Simulation summary

* reaction Ru(dmpd)2* → Ru(CH3C(CH)CHC(CH2)CH3)(dmpd)* + H* on Ru(0001) precovered with 3.8 NH per nm², 1.59 nm² cell, dmpd: 2,4-dimethylpentadienyl: harmonic transition-state theory on optB88-vdW//rev-vdW-DF2 (remark: the same calculation in rev-vdW-DF2 missed its lab check on clean surfaces' barriers; the barrier may be too low, as DFT didn't follow the whole path; may be too fast, as any rise to the separated fragments isn't counted) log10 of the forward rate constant in s⁻¹ at 200 °C 10.6, log10 of the forward rate constant in s⁻¹ at 300 °C 11.0, log10 of the forward rate constant in s⁻¹ at 400 °C 11.3
* Al(CH3)2* dissociation into Al(CH3)* and CH3* on the Al/Rh-terminated RhAl(110) surface: harmonic transition-state theory on r²SCAN+rVV10//rev-vdW-DF2 (remark: the same calculation in rev-vdW-DF2 missed its lab check on barriers) log10 of the forward rate constant in s⁻¹ at 200 °C 9.8, log10 of the forward rate constant in s⁻¹ at 300 °C 10.4, log10 of the forward rate constant in s⁻¹ at 400 °C 10.7, log10(k_rev/s⁻¹) at 300 °C, per site at unit coverages 7.1
* the reaction (Cp)* + O* → cyclo[CCHCHCHCH]* + OH* on Mo(111): harmonic transition-state theory on r²SCAN+rVV10//rev-vdW-DF2 (remark: the same calculation in rev-vdW-DF2 missed its lab check on barriers; the barrier may be far too high, as the path may not begin at the reactant's lowest pose) log10 of the forward rate constant in s⁻¹ at 200 °C, per site at unit coverages -0.9, log10 of the forward rate constant in s⁻¹ at 300 °C, per site at unit coverages 1.4, log10 of the forward rate constant in s⁻¹ at 400 °C, per site at unit coverages 3.1, log10(k_rev/s⁻¹) at 300 °C, per site at unit coverages 5.4
* the reaction SiCH3* → CH3* + Si* on Ir(111): harmonic transition-state theory on optB88-vdW//rev-vdW-DF2 (remark: the same calculation in rev-vdW-DF2 missed its lab check on barriers) log10 of the forward rate constant in s⁻¹ at 200 °C -3.0, log10 of the forward rate constant in s⁻¹ at 300 °C -0.2, log10 of the forward rate constant in s⁻¹ at 400 °C 1.7, log10(k_rev/s⁻¹) at 300 °C, per site at unit coverages 5.8
* the reaction cyclo[CH2CH2CH2CH2CH2CH2]* → cyclo[CH2CH2CH2CH2CH2CH]* + H* on Ru/Si-terminated CsCl-type RuSi(110): harmonic transition-state theory on optB88-vdW//rev-vdW-DF2 (remark: the same calculation in rev-vdW-DF2 missed its lab check on barriers) log10 of the forward rate constant in s⁻¹ at 200 °C 1.2, log10 of the forward rate constant in s⁻¹ at 300 °C 3.2, log10 of the forward rate constant in s⁻¹ at 400 °C 4.6, log10(k_rev/s⁻¹) at 300 °C, per site at unit coverages 7.4, log10 of the probability of reaction per surface impingement from the gas at 300 °C -6.9
* reaction Rh(C2H4)2(acac)* + O* → Rh(C2H4)2* + CH3C(O)2CHC(CH3)O* on Rh(111), acac: acetylacetonate: harmonic transition-state theory on rev-vdW-DF2 (remark: this method missed its lab check on barriers; only an estimate, as no saddle converged) log10 of the forward rate constant in s⁻¹ at 200 °C, per site at unit coverages -2.5, log10 of the forward rate constant in s⁻¹ at 300 °C, per site at unit coverages 0.5, log10 of the forward rate constant in s⁻¹ at 400 °C, per site at unit coverages 2.5, log10(k_rev/s⁻¹) at 300 °C, per site at unit coverages 6.2
* cleavage of hydrogen from surface-bound C2H5, with CH3CH and H both staying adsorbed, on Al3Ti(110) terminated by aluminum: harmonic transition-state theory on rev-vdW-DF2 (remark: this method missed its lab check on barriers) log10 of the forward rate constant in s⁻¹ at 200 °C 3.0, log10 of the forward rate constant in s⁻¹ at 300 °C 4.6, log10 of the forward rate constant in s⁻¹ at 400 °C 5.7, log10(k_rev/s⁻¹) at 300 °C, per site at unit coverages 6.3
* cleavage of bromine from surface-bound SiBrCl3, with SiCl3 and Br both staying adsorbed, on C54-TiSi2(111) terminated by silicon: harmonic transition-state theory on r²SCAN+rVV10//rev-vdW-DF2 (remark: the same calculation in rev-vdW-DF2 missed its lab check on barriers) log10 of the forward rate constant in s⁻¹ at 200 °C 6.6, log10 of the forward rate constant in s⁻¹ at 300 °C 7.6, log10 of the forward rate constant in s⁻¹ at 400 °C 8.4, log10(k_rev/s⁻¹) at 300 °C, per site at unit coverages 0.3, log10 of the probability of reaction per surface impingement from the gas at 300 °C -5.7
* CuO* → Cu* + O* on Cu(111): harmonic transition-state theory on r²SCAN+rVV10//rev-vdW-DF2 (remark: the same calculation in rev-vdW-DF2 missed its lab check on barriers; the saddle has no imaginary mode on a rigid slab) log10 of the forward rate constant in s⁻¹ at 200 °C 11.0, log10 of the forward rate constant in s⁻¹ at 300 °C 11.2, log10 of the forward rate constant in s⁻¹ at 400 °C 11.4, log10(k_rev/s⁻¹) at 300 °C, per site at unit coverages 10.7
* surface reaction NH2NH_ads → NHNH_ads + H_ads on single-crystal W(110): harmonic transition-state theory on RPBE//rev-vdW-DF2 log10 of the forward rate constant in s⁻¹ at 200 °C 4.2, log10 of the forward rate constant in s⁻¹ at 300 °C 5.9, log10 of the forward rate constant in s⁻¹ at 400 °C 7.0, log10(k_rev/s⁻¹) at 300 °C, per site at unit coverages -2.0